Q: What does transition-state theory on r2SCAN+rVV10 give for the reaction Hf(NMe2)4 → HfC8H24N4(H)* (in which the surface's O-H bond parts, with what it took from the surface in brackets; Hf(NMe2)4 = tetrakis(dimethylamido)hafnium) at a full inhibitor layer of butyl(dimethylamino)dimethylsilane (bound by SiMe2(nBu)(NMe2) + H* → SiC6H15* + C2H7N; 2.5 per nm²), less one molecule per cell, on amorphous HfO2 with 6.7 OH per nm² (1.19 nm² cell, gas at 10 Pa) (remark: not checked against measurements; one patch of a glass that a learned potential made; with estimated vibrations)?
A: The log10 of the prefactor of the reaction from the adsorbed state in s⁻¹ at 250 °C is 13.2 and the log10 of the forward rate constant from the adsorbed state (s⁻¹) at 250 °C is 11.7.

Task: estimate the r2SCAN+rVV10 result for the reaction Ru(EtCp)(NC4H4) → Ru(EtCp)* + NC4H4* (Ru(EtCp)(NC4H4) = (ethylcyclopentadienyl)(pyrrolyl)ruthenium) at a full inhibitor layer of butanethiol (bound by BuSH → C4H9S* + ½ H2; 5.6 per nm²) on clean TiN(100) surface (slab cell with a surface area of 1.78 nm²) (remark: not checked against measurements; from a constrained structure, not a true saddle; its electronic state is in doubt; the inhibitors move aside, over an unknown barrier; the reference layer relaxed to a lower form).
Answer: activation barrier from the adsorbed state 7.00 eV

Task: estimate the RPBE//r2SCAN+rVV10 result for the reaction C3H7O* → C3H7* + O* at a full inhibitor layer of isopropanol (bound by iPrOH → C3H7O* + ½ H2; 4.0 per nm²) on bare W(110) (1.48 nm² cell) (remark: r2SCAN+rVV10 missed its lab check on layers' densities and losses; the products may lie far above their lowest places).
Answer: ΔE_rxn to the adsorbed products -0.33 eV

Task: estimate the rev-vdW-DF2//r2SCAN+rVV10 result for the reaction MoCl5 → MoCl5* (between the inhibitors) at a full inhibitor layer of butanethiol (bound by BuSH → C4H9S* + ½ H2; 5.9 per nm²), less one molecule per cell, on pristine Cu(100) (slab cell with a surface area of 1.01 nm²) (remark: not checked against measurements; the inhibitors move aside, over an unknown barrier; the reference layer relaxed to a lower form).
Answer: reaction energy to the adsorbed products, relative to the separated reactants -1.67 eV

Q: What does r2SCAN+rVV10 give for (cyclopentadienyl)tris(dimethylamido)hafnium adsorbed on a full inhibitor layer of benzenethiol (bound by PhSH → C6H5S* + ½ H2; 1.9 per nm²), less one molecule per cell, on bare Ru(0001) (1.57 nm² cell) (remark: not checked against measurements; the inhibitors move aside, over an unknown barrier)?
A: The molecular ΔE_ads (negative for binding) is -2.20 eV.

Task: estimate the HSE06-D3(BJ)//r2SCAN+rVV10 result for the reaction MoOCl4 → MoOCl4(Cl)* (in which the surface's Si-Cl bond parts, with what it took from the surface in brackets) on α-cristobalite SiO2(101) with 4.9 Cl per nm² (1.63 nm² cell) (remark: r2SCAN+rVV10 missed its lab check on barriers).
Answer: activation barrier from the adsorbed state 1.51 eV and transition-state energy relative to the separated reactants 0.91 eV